DFT results

Compound; Case; Functional; Remark; Initial-state Zn 1s binding-energy shift (relative to its element's mean in the defect-free film) [eV]; Initial-state Zn 1s binding-energy shift (relative to the same atom without the defect) [eV]
non-crystalline InGaZnO4; "Zn atom (bonded to 4 O; 3.27 Å from the defect) at an O vacancy (charge 0; the missing O was bonded to 1 Ga and 2 Zn; nearest metals Zn at 1.6 Å, Ga at 1.7 Å, Zn at 1.8 Å, Zn at 2.7 Å and Zn at 3.3 Å)"; DFT-r2SCAN; "not checked against measurements; a learned potential made the glass; with the core hole its sign may differ"; -0.33; 0.06
non-crystalline In–Ga–Zn oxide with [In]:[Ga]:[Zn] = 1:1:4; "Zn atom (bonded to 4 O; 3.76 Å from the defect) at an O vacancy (charge 0; the missing O was bonded to 1 In, 1 Ga and 2 Zn; nearest metals Ga at 1.6 Å, Zn at 1.7 Å, In at 2.4 Å, Zn at 2.6 Å and Zn at 3.3 Å)"; DFT-r2SCAN; "not checked against measurements; a learned potential made the glass; with the core hole its sign may differ"; 0.14; 0.05